Hf2Zn3 in Cmcm
functional: r2SCAN
density: 10.69 g/cm³
energy above competing phases: 22 meV/atom
cohesive energy: 3.68 eV/atom
states at Fermi level: 0.63 per eV per atom

foordite (tin niobate)
functional: r2SCAN
density: 5.67 g/cm³
energy above competing phases: -29 meV/atom
cohesive energy: 6.27 eV/atom

Sr6CdSn(BO3)6 in R-3
functional: r2SCAN
density: 4.62 g/cm³
energy above competing phases: -3 meV/atom
cohesive energy: 6.06 eV/atom

Hf4BN2 in R-3m
functional: PBEsol
density: 13.03 g/cm³
energy above competing phases: 99 meV/atom
states at Fermi level: 0.49 per eV per atom

Al10Ge2O19 in Cmc21
functional: r2SCAN
density: 3.44 g/cm³
energy above competing phases: 67 meV/atom
cohesive energy: 6.11 eV/atom

TaSi in Immm
functional: r2SCAN
density: 10.60 g/cm³
energy above competing phases: 91 meV/atom
cohesive energy: 6.80 eV/atom
states at Fermi level: 0.14 per eV per atom

Sr2AgZn7 in P-4m2
functional: r2SCAN
density: 6.02 g/cm³
energy above competing phases: 37 meV/atom
cohesive energy: 1.90 eV/atom
states at Fermi level: 0.52 per eV per atom

Y2Nb2C3 in R-3m
functional: r2SCAN
density: 6.19 g/cm³
energy above competing phases: 40 meV/atom
cohesive energy: 6.82 eV/atom
states at Fermi level: 0.35 per eV per atom

AgGe12Si16As3 in P1
functional: r2SCAN
density: 3.98 g/cm³
energy above competing phases: 80 meV/atom
cohesive energy: 4.09 eV/atom

V6GaSn in Pm-3
functional: r2SCAN
density: 6.86 g/cm³
energy above competing phases: 35 meV/atom
cohesive energy: 4.44 eV/atom
states at Fermi level: 0.83 per eV per atom

U2RhSi3 in P6/mmm
functional: r2SCAN
density: 9.47 g/cm³
energy above competing phases: -17 meV/atom
cohesive energy: 5.75 eV/atom
states at Fermi level: 0.91 per eV per atom

AgHg2InSe4 in I-4
functional: r²SCAN+rVV10
density: 6.90 g/cm³
energy above competing phases: 15 meV/atom
cohesive energy: 2.62 eV/atom

Ti3MoIr2 in Cmmm
functional: r2SCAN
density: 11.54 g/cm³
energy above competing phases: -9 meV/atom
cohesive energy: 6.47 eV/atom
states at Fermi level: 0.37 per eV per atom

Bi2MgMnO6 in P21/c
functional: r2SCAN
density: 8.47 g/cm³
energy above competing phases: 16 meV/atom
cohesive energy: 4.51 eV/atom

InAsTe in Pnma
functional: r²SCAN+rVV10
density: 5.81 g/cm³
energy above competing phases: 69 meV/atom
cohesive energy: 2.98 eV/atom
experiment: InAsTe (cubic): density 6.1 g/cm³ (calculated from lattice parameter, X-ray diffraction)

CuSO4 in Pnma
functional: r2SCAN
density: 3.89 g/cm³
energy above competing phases: -62 meV/atom
cohesive energy: 4.25 eV/atom
experiment: density 3.902 g/cm³ (chalcocyanite, synthetic, from X-ray cell), cohesive energy 2385.2 kJ/mol (298.15 K, atomisation enthalpy at 298 K)

MgFe48Sn15 in Fmm2
functional: r2SCAN
density: 8.24 g/cm³
energy above competing phases: 74 meV/atom
cohesive energy: 4.22 eV/atom
states at Fermi level: 0.46 per eV per atom

YNi3ZnAl in P-62m
functional: r2SCAN
density: 6.78 g/cm³
energy above competing phases: 5 meV/atom
cohesive energy: 4.36 eV/atom
states at Fermi level: 0.44 per eV per atom

Cu(BF4)F in C2/c
functional: r2SCAN
density: 3.29 g/cm³
energy above competing phases: -27 meV/atom
cohesive energy: 4.56 eV/atom

hafnium tungstate in C2/c
functional: r2SCAN
density: 7.96 g/cm³
energy above competing phases: 32 meV/atom
cohesive energy: 6.78 eV/atom

ErAsSe in Pnma
functional: vdW-DF3-opt2
density: 8.29 g/cm³
energy above competing phases: -79 meV/atom
states at Fermi level: 0.03 per eV per atom

hexagonal Mn5Si3 in P63/mcm
functional: r2SCAN
density: 5.89 g/cm³
energy above competing phases: -60 meV/atom
cohesive energy: 4.15 eV/atom
states at Fermi level: 0.35 per eV per atom
experiment: density 6.02 g/cm³ (hexagonal, theoretical density)

Ta3S4 in P63/m
functional: r2SCAN
density: 8.30 g/cm³
energy above competing phases: 21 meV/atom
cohesive energy: 6.24 eV/atom
states at Fermi level: 0.44 per eV per atom

Li2TiO2F in P-3m1
functional: r2SCAN
density: 3.56 g/cm³
energy above competing phases: 28 meV/atom
cohesive energy: 5.34 eV/atom
states at Fermi level: 0.17 per eV per atom